DFT results

According to hybrid DFT (HSE06), Pt in place of Ni at the interface of NiSi2(110) on Si(110) (1.59×10¹⁴ per cm²) (remark: another sort of site lies lower; an idealized interface; the same calculation in r2SCAN failed its lab check) has a segregation energy from bulk NiSi₂ of -0.30 eV and a ΔSBH for electrons (doped − undoped) of 0.01 eV.
According to r2SCAN+rVV10, P31c Si3N4(10-10) on Fm-3m Rh(110) (remark: an idealized interface; this method failed its lab check) has an ion-clamped inverse interfacial capacitance C_i⁻¹ of -3.0 m²/F and an interface contribution to EOT (frozen ions) of -1.0 Å.
According to HSE06 + spin-orbit coupling, Al0.6875Ga0.3125P/Al0.5625Ga0.4375P on Al0.6875Ga0.3125P(110) has a conduction band offset ΔE_c (positive if lower in Al₀.₆₈₇₅Ga₀.₃₁₂₅P) of 0.073 eV, a valence band offset ΔE_v (positive if lower in Al₀.₅₆₂₅Ga₀.₄₃₇₅P) of -0.078 eV, a theoretical energy gap of Al₀.₆₈₇₅Ga₀.₃₁₂₅P of 2.236 eV and a theoretical energy gap of Al₀.₅₆₂₅Ga₀.₄₃₇₅P of 2.232 eV.
According to HSE06 + spin-orbit coupling, the In₀.₈₇₅Ga₀.₁₂₅As₀.₈₇₅P₀.₁₂₅/AlP₁₋ₓSbₓ (x = 0.75) heterojunction, (110) orientation, at the in-plane lattice constant of InAs has a conduction band offset ΔE_c (positive if lower in In₀.₈₇₅Ga₀.₁₂₅As₀.₈₇₅P₀.₁₂₅) of 1.161 eV, a valence band offset ΔE_v (positive if lower in AlP₀.₂₅Sb₀.₇₅) of -0.128 eV, a theoretical energy gap of In₀.₈₇₅Ga₀.₁₂₅As₀.₈₇₅P₀.₁₂₅ of 0.301 eV and a theoretical energy gap of AlP₀.₂₅Sb₀.₇₅ of 1.335 eV.
According to DFT (r2SCAN), HfGe2 on Ga2AsSb(001) has an interface energy per unit area of -0.02 J/m².
At the r2SCAN with HSE06 band edges level, ScGa on ZnO(000-1) (remark: this method failed its lab check) shows an n-type Schottky barrier height of 0.45 eV and a p-type Schottky barrier height of 2.05 eV.
At the DFT (r2SCAN) level, largely disordered LuW on amorphous Al2O3 with 7 O/nm² between them (remark: a learned potential made the glass; this method failed its lab check) shows an effective work function (EWF) of 3.535 eV.
According to r2SCAN+rVV10, BP(110) [F4̄3m] with a CaSnO₃(101̄4) [R3̄] overlayer has a W_sep of 1.80 J/m², a smallest cross-interface atomic separation of 1.47 Å and an interface dipole of -1.37 eV.
At the DFT (r2SCAN) level, an Al gate on a-HfSiO₄ (remark: a learned potential made the glass; this method failed a lab check: effective work function on HfO₂) shows an effective work function (EWF) of 3.914 eV.
At the a dielectric-dependent hybrid + spin-orbit coupling level, the LaGaO₃/Y₀.₅Bi₀.₅Al₀.₂₅Sc₀.₇₅O₃ heterojunction, (001) orientation, at the in-plane lattice constant of Y₀.₅Bi₀.₅Al₀.₂₅Sc₀.₇₅O₃ shows a valence band offset ΔE_v (positive if lower in Y₀.₅Bi₀.₅Al₀.₂₅Sc₀.₇₅O₃) of -1.125 eV, a theoretical energy gap of LaGaO₃ of 5.700 eV and a theoretical energy gap of Y₀.₅Bi₀.₅Al₀.₂₅Sc₀.₇₅O₃ of 4.065 eV.
According to r2SCAN+rVV10 with HSE06 band edges, P4/mbm Hf3Si2(100) on R-3m Ba2NF(10-14) (remark: this method failed a lab check: a barrier's change between two metals on one substrate) has an n-type Schottky barrier height of 0.18 eV and a p-type Schottky barrier height of 1.66 eV.
According to r2SCAN+rVV10, P-3m1 MgAl2C2(10-11) on Fm-3m NaI(110) has a W_sep of 0.41 J/m², a smallest cross-interface atomic separation of 2.75 Å and an interface dipole of 0.02 eV.
At the dielectric-dependent PBE0 level, amorphous Ga0.7Al0.3O0.91N0.39 on 4H-SiC (remark: a learned potential made the glass) shows a theoretical electronic band gap of the insulating layer of 4.031 eV.
At the r2SCAN+rVV10 with HSE06 band edges level, the Mg₂GeO₄(110) [Fd3̄m]/NaCl(100) [Fm3̄m] interface shows a valence band offset ΔE_v (positive if lower in NaCl) of 0.23 eV and a conduction band offset ΔE_c (positive if lower in NaCl) of -1.20 eV.
At the r2SCAN+rVV10 level, Co₂FeAl(100) [Fm3̄m] with a HfSiS(001) [P4/nmm] overlayer shows a W_sep of 2.06 J/m², a smallest cross-interface atomic separation of 2.09 Å and a work function difference (HfSiS minus Co₂FeAl) of 0.62 eV.
At the r2SCAN+rVV10 with HSE06 band edges level, Al(001) on a corundum-type Al₂O₃(011̄2) substrate shows an n-type Schottky barrier height of 3.32 eV. Measurements on Al on Al2O3 find a Schottky barrier for electrons of 1.49 eV (film, 298 K, evaporated oxide, base electrode interface, photoemission).
At the r2SCAN+rVV10 with HSE06 band edges level, single-layer HfSe₂ in contact with IrTe₂ (remark: this method failed a lab check: a barrier's change between two contacts, against spectra) shows an n-type Schottky barrier height of 0.318 eV and a p-type Schottky barrier height of 0.818 eV.
At the r2SCAN+rVV10 level, Fm-3m TiC(100) on P42/mnm TiO2(100) (remark: this method failed a lab check: work of separation) shows a W_sep of 1.10 J/m².
At the r2SCAN+rVV10 with HSE06 band edges level, the YCuO₂(101̄0) [P6₃/mmc]/AlP(110) [F4̄3m] interface shows a valence band offset ΔE_v (positive if lower in AlP) of -0.63 eV and a conduction band offset ΔE_c (positive if lower in AlP) of 1.03 eV.
At the r2SCAN with HSE06 band edges level, Ga₂AsP(110) covered by NbSi₂ (remark: this method failed a lab check: a barrier's change between two contacts on one III–V crystal; this method failed a lab check: a barrier's change between two nitrides or other such compounds on Si or Ge) shows an n-type Schottky barrier height of 0.92 eV and a p-type Schottky barrier height of 0.89 eV.
According to r2SCAN+rVV10 with HSE06 band edges, the ZnIn₂Se₄(100) [I4̄]/K₂MgH₄(001) [I4/mmm] interface has a valence band offset ΔE_v (positive if lower in K₂MgH₄) of -1.68 eV and a conduction band offset ΔE_c (positive if lower in K₂MgH₄) of -4.47 eV.
At the r2SCAN+rVV10 level, InP(100) [F4̄3m] with a NdCd(100) [Pm3̄m] overlayer (remark: this method failed a lab check: work of separation) shows a W_sep of 2.91 J/m².
At the r2SCAN+rVV10 level, La(001) on an YB₂(101̄1) substrate shows a W_sep of 2.23 J/m², a metal–substrate work of adhesion W_a (not exceeding 2σ_metal) of 1.68 J/m², an equilibrium contact angle of 0 ° and an interfacial separation of 2.36 Å.
At the r2SCAN+rVV10 level, the ZnSe(110) [F4̄3m]/ZnSnAs₂(110) [I4̄2d] interface (remark: not checked against measurements) shows a valence band offset ΔE_v (positive if lower in ZnSnAs₂) of -0.85 eV and a conduction band offset ΔE_c (positive if lower in ZnSnAs₂) of 0.65 eV.
According to r2SCAN+rVV10 with HSE06 band edges, R-3m RbSmSe2(0001) on P63/mmc BN(0001) (remark: 4f levels left out) has a valence band offset ΔE_v (positive if lower in BN) of 4.38 eV and a conduction band offset ΔE_c (positive if lower in BN) of 1.38 eV.
At the r2SCAN+rVV10 with dielectric-dependent hybrid r2SCAN band edges level, the CdSiAs₂(101) [I4̄2d]/ZnGeAs₂(101) [I4̄2d] interface, fit 2 (remark: not checked against measurements) shows a valence band offset ΔE_v (positive if lower in ZnGeAs₂) of -0.29 eV and a conduction band offset ΔE_c (positive if lower in ZnGeAs₂) of 0.27 eV.
According to r2SCAN+rVV10 with HSE06 band edges, the Dy(101̄0) [P6₃/mmc]/YNbO₄(010) [C2/c] interface (remark: this method failed a lab check: a barrier's change between two metals on one substrate; 4f levels left out) has an n-type Schottky barrier height of 0.52 eV and a p-type Schottky barrier height of 4.66 eV.
At the DFT (r2SCAN) level, ZnO(0001) covered by Eu shows an interface energy per unit area of -5.08 J/m².
At the DFT (r2SCAN) level, a crystalline W₃Ni gate on a-HfO₂, interfacial oxygen 7 nm⁻² (remark: a learned potential made the glass) shows a work function of the separated electrode of 5.481 eV and a rigid work of separation of 2.503 J/m².
According to r2SCAN+rVV10 with HSE06 band edges, the Ru₇B₃(101̄0) [P6₃mc]/SiO₂(100) [I4̄2d] interface (remark: this method failed a lab check: a barrier's change between two metals on one substrate) has an n-type Schottky barrier height of 3.43 eV and a p-type Schottky barrier height of 4.39 eV.
At the r2SCAN+rVV10 level, Y₃TaO₇(110) [C222₁] with a Fe(110) [Im3̄m] overlayer shows a smallest cross-interface atomic separation of 2.10 Å and an interface dipole of 2.12 eV.
According to r2SCAN+rVV10 with HSE06 band edges, the MoO₃(100) [Pnma]/HfSe₂(0001) [P3̄m1] interface has a valence band offset ΔE_v (positive if lower in HfSe₂) of -2.94 eV and a conduction band offset ΔE_c (positive if lower in HfSe₂) of -0.73 eV.